DFT results

InGaZnO4 (amorphous), O atom (bonded to 2 In and 1 Ga; 2.67 Å from the defect) at an O vacancy (charge +2; the missing O was bonded to 1 In and 3 Zn; nearest metals Zn at 2.2 Å, In at 2.2 Å, Zn at 2.4 Å, Zn at 2.5 Å and Zn at 3.3 Å)
functional: DFT-r2SCAN
remark: such values missed their lab check; a learned potential made the glass
quadrupole coupling C_Q of ¹⁷O: 5.66 MHz
field-gradient asymmetry η: 0.10

the reaction Al(N(CH3)2)2* → Al(N(CH3)2)* + N(CH3)2* on Al/Ni-terminated NiAl(110)
functional: harmonic transition-state theory on optB88-vdW//rev-vdW-DF2
remark: the same calculation in rev-vdW-DF2 missed its lab check on barriers
log10 of the forward rate constant in s⁻¹ (200 °C): 2.3
log10 of the forward rate constant in s⁻¹ (300 °C): 4.3
log10 of the forward rate constant in s⁻¹ (400 °C): 5.7
log10 of the backward rate constant in s⁻¹ (300 °C, per site at unit coverages): 9.9